According to RPBE//r2SCAN+rVV10, a neutral Bi atom on As's site in bare (111)B face of GaAs reconstructed with 2×2 periodicity (A = 1.66 nm² per surface cell) (remark: r2SCAN+rVV10 missed its lab check) has an energy change on moving the substituent from the fifth atomic layer to an adatom's place (negative if favourable) of -1.26 eV, a segregation energy to an adatom-bearing site of the outermost atomic layer from the fifth (negative values favor segregation) of -0.27 eV, an energy change on moving the solute from the fifth atomic layer to a threefold top-layer site (negative if favourable) of -0.58 eV and an E_seg (atomic layer 5 → 3, negative if favorable) of -0.07 eV.